When [Ga(H2PO4)2(H2O)4]+ in water (octahedral, singlet, ligand bound by 2 phosphoryl O, protonated at phosphoryl O ×4; ligand, in any protonation state: phosphate) is calculated with B3LYP-D4/C-PCM with no outer waters, the bond length from Ga to the ligand's phosphoryl O is 1.941 Å, the shortest bond length from Ga to water is 2.016 Å and the longest bond length from Ga to water is 2.044 Å.

When the product complex of the gas-phase reaction HCl + Si(OH)3(Si(OH)3) → SiH(OH)3 + SiCl(OH)3 (singlet; second reactant: a molecular model of an oxygen vacancy, which is an Si-Si bond; surface modeled: silica) is calculated with ωB97X-D3(BJ), the entropy at 298 K and 1 bar relative to the separated reactants is -136.2 J/(mol K) and the total Hirshfeld charge on the first reactant's atoms is -0.23 e.

When the dissociation of Ti(CH3)2* into Ti(CH2)(CH3)* and H* on the Si-terminated TiSi(210) surface (lattice parameters b < c < a) is calculated with RPBE//rev-vdW-DF2, the activation barrier from the adsorbed reactant is 1.13 eV.

We ran r²SCAN on a C interstitial defect (C_i) in alpha-Al2O3 (net spin 0 μB at charge +4 and 1 μB at charge +3, in a metastable form at charge +4) (remark: the same atoms are lower as another defect; an unsure charge correction; such values missed their lab check) and found that its emission width at 0 K (electron capture at charge +4) is 0.89 eV.

When *Mo(N(CH3)2)4 → *Mo(CH3NCH2)(N(CH3)2)3 + *H over Si/Mo(110) (Si precoverage 11.4 atoms/nm²) (1.75 nm² cell) is calculated with optB88-vdW//rev-vdW-DF2 (remark: the same calculation in rev-vdW-DF2 missed its lab check on clean surfaces' barriers; it binds differently on the clean surface), the energy of the transition state less that on the clean surface, both relative to the gas is 2.44 eV.

We ran DD-RSH-CAM on interstitial O in GaAl7N8 (space group Cm) (an ordered alloy) (remark: a lower state may be missing; this method missed its lab check) and found that its transition level above valence band (+1/0) is 1.74 eV, its transition level below conduction band (+1/0) is 4.25 eV, its transition level above valence band (0/-2) is 3.80 eV and its transition level below conduction band (0/-2) is 2.18 eV.

We ran ωB97M-V//ωB97X-D3(BJ) on the gas-phase dissociative electron attachment e⁻ + AlMe(vinyl) → Al(vinyl) + CH3⁻ (remark: not checked against measurements) and found that its thermochemical threshold energy at 0 K is 1.69 eV.

We ran LC-ωPBE-D3(BJ)/SMD//B3LYP-D4 on the aqueous TaO(OH)2-OTaO(OH)2 + HF2⁻ reaction (Ta–O cleavage, Ta2O5 cluster model) (3 further explicit waters, etchant at 1 mol/L, a path on which the metal first binds the new group) (remark: this method missed its lab check; no saddle was found, so a constrained structure stands in for it; includes the metal's uptake of water; the metal may hold too few waters; forms with a further bridge, which can be much lower, were left out) and found that its Gibbs energy of the fourth transition state relative to the separated reactants (Ta-O breaks, 25 °C) is -70.6 kJ/mol.

When the gas-phase dissociation nBuOH → nPr + CH2OH (parent molecule: 1-butanol) is calculated with CCSD(T)//ωB97X-D3(BJ) (remark: not checked against measurements), the bond dissociation energy at 0 K is 3.65 eV.

When polar o-ZrO2 with 6.25% of the cations replaced by Si ((111) film at -2% biaxial strain, one quasi-random Zr30Si2O64 cell, single domain, axis 1 the long one and 3 along the polarization as counted from fluorite) is calculated with r2SCAN+rVV10 (remark: not checked against measurements; the polar phase is strongly distorted), the piezoelectric constant e33 is -2.50 C/m², the piezoelectric constant e31 is -0.58 C/m², the piezoelectric constant e32 is -2.31 C/m², the piezoelectric constant e15 is -0.07 C/m² and the piezoelectric constant e24 is 1.28 C/m².

We ran LDA on polar orthorhombic (Pca21) Hf0.5Zr0.5O2 with La on 6.25% of the cation sites and compensating vacancies on 1.56% of the O sites ((001) film at -1% biaxial strain, one quasi-random Hf15Zr15La2O63 cell) (remark: not checked against measurements) and found that its lattice constant a is 5.173 Å, its lattice constant b is 4.972 Å and its lattice constant c is 5.096 Å.

When the gas-phase reaction Al(NEtMe)3 → Al(NEtMe)2 + NEtMe is calculated with a collision-limit estimate on PBE0-D3(BJ) (remark: not checked against measurements), the log10 of an upper bound on the high-pressure rate constant in s⁻¹ (200 °C) is -19.4, the log10 of an upper bound on the high-pressure rate constant in s⁻¹ (300 °C) is -12.5 and the log10 of an upper bound on the high-pressure rate constant in s⁻¹ (400 °C) is -7.6.

We ran r2SCAN+rVV10 on tetragonal (P42/nmc) Hf0.5Zr0.5O2 with Al on 12.5% of the cation sites and Ta on 12.5% of the cation sites (stress-free, one quasi-random Hf12Zr12Al4Ta4O64 cell) (remark: the tetragonal cell is distorted, and is tetragonal only on average) and found that its effective coordination number of Al is 4.5, its mean bond length of Al is 1.858 Å, its effective coordination number of Hf is 6.1, its mean bond length of Hf is 2.105 Å, its effective coordination number of Zr is 6.4 and its mean bond length of Zr is 2.129 Å.

We ran optB86b-vdW on r2SCAN geometries on a W atom occupying a Nb lattice site (W_Nb) in Nb4N3 (space group I4/mmm) (the lowest of the inequivalent sites, rich limits set by the pure elements or spontaneous vacancies, ignoring other compounds) (remark: not checked against measurements) and found that its solution energy (Nb-rich, W from bulk W) is 1.31 eV and its solution energy (N-rich, W from bulk W) is -0.70 eV.

We ran HSE06 on r2SCAN+rVV10 geometries on P21/c monoclinic ZrO2 with 6.25% Al and 6.25% Ga cation-site substitution and 3.12% compensating O-site vacancies (stress-free, one quasi-random Zr28Al2Ga2O62 cell) (remark: not checked against measurements; the polar phase is strongly distorted) and found that its energy relative to the polar Pca21 phase is -53.3 meV per formula unit.

When AlCl3 on the Si(100)-(2×1):H surface, one H on every dimer atom (coverage 0.85 per nm², intact) is calculated with HSE06-D3//r2SCAN+rVV10 (remark: not checked against measurements), the adsorption energy (against half a free Al2Cl6 molecule) is -0.21 eV.

We ran r²SCAN on an O atom (bonded to 1 In, 1 Ga and 2 Zn; 3.13 Å from the defect) at an O vacancy (charge +2; the missing O was bonded to 3 In and 1 Zn; nearest metals In at 1.8 Å, Zn at 2.2 Å, In at 2.4 Å, In at 2.6 Å and Zn at 3.3 Å) in InGaZnO4 (amorphous, quench rate = 270 K/ps) (remark: such values missed their lab check; a learned potential made the glass; includes a lasting rearrangement of the glass) and found that its quadrupole coupling C_Q of ¹⁷O is -1.28 MHz and its field-gradient asymmetry η is 0.30.

We ran r²SCAN on a Ga atom (bonded to 4 O; to 5 O without the defect; 3.24 Å from the defect) at interstitial H (charge -1; as H on metal; nearest metals In at 1.8 Å, Zn at 1.9 Å, Zn at 1.9 Å, Zn at 2.3 Å and Ga at 3.2 Å) in amorphous InGaZnO_x (In/Ga/Zn molar ratio 2/1/1) (remark: not checked against measurements; a learned potential made the glass; usually not the lowest form at this charge; without the cell's charged background, about 0.2 eV higher per unit of positive charge; with the core hole its sign may differ) and found that its initial-state Ga 1s binding-energy shift (relative to its element's mean in the defect-free film) is -0.22 eV and its initial-state Ga 1s binding-energy shift (relative to the same atom without the defect) is 0.17 eV.

We ran r²SCAN on migration of the O interstitial in β-Si3N4 (path: the lowest for long-range travel along one line, charge -2) (remark: a rival form or path lies close; not checked against measurements) and found that its lowest principal value of the saddle's elastic dipole less the ground state's orientation average (positive if it expands the crystal) is -8.7 eV, its middle principal value of the saddle's elastic dipole less the ground state's orientation average (positive if it expands the crystal) is -3.1 eV and its highest principal value of the saddle's elastic dipole less the ground state's orientation average (positive if it expands the crystal) is 1.9 eV.

When the aqueous half-reaction [VO2Cl2]⁻ + H2O + e⁻ ⇌ [VOCl2(OH)2]²⁻ is calculated with ωB97M-V/SMD//B3LYP-D4 with 12 explicit outer waters (remark: the method's mean absolute error on like measurements is 0.19 V), the standard reduction potential vs SHE is 0.78 V.

When polar orthorhombic (Pca21) ZrO2 with Ti on 6.25% of the cation sites ((111) film at +1% biaxial strain, one quasi-random Zr30Ti2O64 cell, uniform polarization reversal with the polar and spacer layers swapping roles) is calculated with HSE06 on r2SCAN+rVV10 geometries, the computed band gap (at the transition state) is 4.94 eV.

When C2H6(ads) → 2 CH3(ads) on Ru(10-15) is calculated with harmonic transition-state theory on RPBE//rev-vdW-DF2, the log10 of the backward rate constant in s⁻¹ (300 °C, per site at unit coverages) is -5.5 and the log10 of the reaction probability per collision from the gas (300 °C) is -16.8.

When the tetragonal polymorph of HfO2 (P42/nmc) with 6.25% of its cation sites taken by Al and 6.25% by Nb (clamped to the polar phase's (001) plane at 0% biaxial strain, in its own lowest orientation, one quasi-random Hf28Al2Nb2O64 cell) is calculated with LDA (remark: the same calculation in r2SCAN+rVV10 missed its lab check; the tetragonal cell is distorted, and is tetragonal only on average), the mean static permittivity (at fixed strain) is 29.6, the static permittivity normal to the film (at fixed strain, with its fourfold axis in the film's plane) is 40.7, the lowest principal static permittivity (at fixed strain) is 17.4, the middle principal static permittivity (at fixed strain) is 30.4 and the highest principal static permittivity (at fixed strain) is 40.9.

We ran RPBE//rev-vdW-DF2 on the (110) surface of ScSi (space group Cmcm) (outer planes as cut: Sc/Sc/Si/Si at depths of 0.0/1.0/2.1/2.7 Å, axes: 4.0 × 9.9 × 3.7 Å) (remark: not checked against measurements) and found that its surface energy (at mid-range chemical potentials) is 2.06 J/m².